DFT results

Calculations on the reaction H* + H* → H2(g) (recombinative desorption) at two neighbouring rebonded atoms at a step's foot (Si-H and Ge-H) on H-covered Si(001)-2×1 with rebonded SB steps (4.73 nm² cell) with rev-vdW-DF2//r2SCAN+rVV10 (remark: not checked against measurements) yield a reaction energy (to the separated products) of 1.87 eV, a reaction energy (to the adsorbed products, before desorption) of 1.79 eV and a desorption energy of the gaseous product of 0.08 eV.

Calculations on the reaction CHNH2* → CNH2* + H* on Si-terminated NbSi2(10-12) with r2SCAN+rVV10//rev-vdW-DF2 (remark: not checked against measurements; the surface itself rearranges) yield a reaction energy (each species adsorbed separately) of -0.05 eV.

With r2SCAN+rVV10//rev-vdW-DF2, we obtain for *W(C₂H₅)F₄ → *W(C₂H₅)F₃ + *F over W(110) (remark: this method puts whole depositions too far uphill) a reaction energy (each species adsorbed separately) of -0.50 eV.

Calculations on the etch step *RuF5 + *F → RuF6(g) (the Ru is an adatom, and takes F from the terrace) on Ru(0001) with a terrace F coverage of 1.0 nm⁻² (cell area 1.01 nm²) with RPBE//r2SCAN+rVV10 (remark: not checked against measurements; the open-shell product is less sure) yield a reaction energy (to the separated products) of 3.90 eV and a desorption energy of the gaseous product (from its lowest adsorbed form found) of 3.15 eV.

Calculations on the surface reaction MoO(CH₃)Cl₂(ads) + H(ads) → MoOCl₂(ads) + CH₄(ads) on Mo(110) with r2SCAN+rVV10//rev-vdW-DF2 (remark: this method puts whole depositions too far uphill; a bond is so stretched that an adsorbate may be little more than its pieces) yield a reaction energy (each species adsorbed separately) of 0.50 eV.

Calculations on the reaction Al(Me-amd)(C2H5)* → Al(Me-amd)* + C2H5* on Al/Ni-terminated NiAl(110) (Me-amd: N,N'-dimethylacetamidinate) with r2SCAN+rVV10//rev-vdW-DF2 (remark: this method puts whole depositions too far uphill) yield a reaction energy (each species adsorbed separately) of 0.61 eV.

With rev-vdW-DF2, we obtain for the surface reaction CH₂C(ads) + O(ads) → CHC(ads) + OH(ads) on Co(0001) (remark: not checked against measurements) a reaction energy (each species adsorbed separately) of 0.10 eV.

Calculations on the reaction O-H* + Si3H8 → O-SiH2(SiH3)* + SiH4 on methylated amorphous SiO2 (a model of SiOCH), with 2.8 Si-CH3 and 1.4 OH per nm² (1.45 nm² cell) with r2SCAN+rVV10 (remark: not checked against measurements; one patch of a glass that a learned potential made; the slab may have a lower form) yield a reaction energy (from the separated reactants to the adsorbed products) of -1.22 eV, a reaction energy (from the separated reactants to the separated products) of -1.08 eV and a desorption energy of the gaseous product of 0.14 eV.

With RPBE//rev-vdW-DF2, we obtain for SiCl₃I_ad → SiCl₂I_ad + Cl_ad on δ-Ni₂Si (100) (Ni-terminated, axes b < a < c) (remark: not checked against measurements; a bond is so stretched that an adsorbate may be little more than its pieces) a reaction energy (each species adsorbed separately) of -1.16 eV.

Calculations on *C₂H₅ → *CH₃CH + *H over Rh(211) with rev-vdW-DF2 (remark: not checked against measurements) yield a reaction energy (each species adsorbed separately) of -0.20 eV.

With r2SCAN+rVV10, we obtain for the reaction O-[C3H9Si]* + Hf(MeCp)2Me(OMe) → O-Hf(MeCp)2(OMe)* + [C3H9Si]Me (Hf(MeCp)2Me(OMe) = methoxo(methyl)bis(methylcyclopentadienyl)hafnium) at a full inhibitor layer of (dimethylamino)trimethylsilane (bound by SiMe3(NMe2) + H* → SiC3H9* + C2H7N; 2.5 per nm²) on a-HfO₂ (6.7 OH/nm²) (supercell area of 1.19 nm²) (remark: not checked against measurements; one patch of a glass that a learned potential made) a reaction energy (from the separated reactants to the adsorbed products) of -0.44 eV and a reaction energy (from the separated reactants to the separated products) of -0.43 eV.

Calculations on the elementary step SiClN(CH₃)₂* + * → N(CH₃)₂* + SiCl* on Si-terminated CoSi₂(111) with RPBE//rev-vdW-DF2 (remark: not checked against measurements) yield a reaction energy (each species adsorbed separately) of -0.06 eV.

With optB88-vdW//rev-vdW-DF2, we obtain for the reaction Co(Cp)* → Co(cyclo[CCHCHCHCH])* + H* on Al/Co-terminated CoAl(110) (remark: this method puts whole depositions too far uphill) a reaction energy (each species adsorbed separately) of 0.46 eV.

With RPBE//rev-vdW-DF2, we obtain for the reaction TiHCpCl2* + H* → TiCpCl2* + H2* on Al-terminated γ-TiAl(110) (remark: this method puts whole depositions too far uphill; may include the slab's own magnetism) a reaction energy (each species adsorbed separately) of 0.55 eV.

With RPBE//rev-vdW-DF2, we obtain for the reaction MoO2Cl2* → MoOCl2* + O* on Si-terminated Mo5Si3(110) (remark: this method puts whole depositions too far uphill) a reaction energy (each species adsorbed separately) of -1.00 eV.

With RPBE//rev-vdW-DF2, we obtain for the reaction CH3OH* → CH3* + OH* on Si-terminated tetragonal MoSi2(112) (remark: not checked against measurements) a reaction energy (each species adsorbed separately) of -2.29 eV.

Calculations on the loss of I from Al(CH₃CH(CH₃)O)I* forming Al(CH₃CH(CH₃)O)* and I* over Al₃Ti(110) (Al-terminated) with rev-vdW-DF2 (remark: this method puts whole depositions too far uphill) yield a reaction energy (each species adsorbed separately) of 0.76 eV.

With rev-vdW-DF2, we obtain for the reaction Ir(cod)(Cp)* → Ir(cyclo[CCH2CH2CHCHCH2CH2CH])(Cp)* + H* on Ir(211) (cod: 1,5-cyclooctadiene) (remark: this method puts whole depositions too far uphill) a reaction energy (each species adsorbed separately) of -3.20 eV.

Calculations on the reaction CHCHC* → CHC* + CH* on Al/Sc-terminated Al3Sc(111) with optB88-vdW//rev-vdW-DF2 (remark: not checked against measurements) yield a reaction energy (each species adsorbed separately) of 0.59 eV.

With rev-vdW-DF2//r2SCAN+rVV10, we obtain for the etch step (*Si)2(*SiCl)Si• + CCl4(g) → (*Si)2(*SiCl)SiCl + CCl3(g) (the dangling bond taking Cl from CCl4) on chlorine-passivated Si(100)-2×1 surface with one chlorine atom on each dimer atom (in-plane cell area of 1.18 nm²) (remark: not checked against measurements) a reaction energy (from the separated reactants to the separated products) of -1.20 eV, a reaction energy (from the separated reactants to the adsorbed products, before desorption) of -1.45 eV and a desorption energy of the gaseous product of 0.25 eV.

With r2SCAN+rVV10, we obtain for the reaction MoO2Cl2 → MoO2Cl* + Cl* at a full inhibitor layer of ethanol (bound by EtOH → C2H5O* + H*; 5.1 per nm²) on clean C54-TiSi₂(001) (supercell area of 1.57 nm²) (remark: not checked against measurements; the slab has a lower form) a reaction energy (from the separated reactants to the adsorbed products) of -1.68 eV.

With rev-vdW-DF2//r2SCAN+rVV10, we obtain for the reaction MoCl5 → MoCl4* + Cl* at a full inhibitor layer of (dimethylamino)trimethylsilane (bound by SiMe3(NMe2) + H* → SiC3H9* + C2H7N; 3.9 per nm²), less one molecule per cell, on amorphous Ta2O5 with 4.7 OH per nm² (1.27 nm² cell) (remark: not checked against measurements; a product has no bond to the surface, and might desorb; one patch of a glass that a learned potential made; the slab has a lower form) a reaction energy (from the separated reactants to the adsorbed products) of -1.01 eV.

Calculations on the surface step AlH₃(N(CH₃)₃)* → AlH₃* + N(CH₃)₃* on the Al/Ir-terminated IrAl(110) surface with rev-vdW-DF2 (remark: this method puts whole depositions too far uphill; a bond is so stretched that an adsorbate may be little more than its pieces) yield a reaction energy (each species adsorbed separately) of 0.22 eV.

Calculations on the reaction [C4H9S]* + SiH2I2 → I* + [C4H9S]SiH2I at a full inhibitor layer of butanethiol (bound by BuSH → C4H9S* + ½ H2; 5.6 per nm²) on bare (100) face of TiN (supercell area of 1.78 nm²) with rev-vdW-DF2//r2SCAN+rVV10 (remark: not checked against measurements; other bonds change too; the reference layer relaxed to a lower form) yield a reaction energy (from the separated reactants to the adsorbed products) of 0.13 eV and a reaction energy (from the separated reactants to the separated products) of 0.60 eV.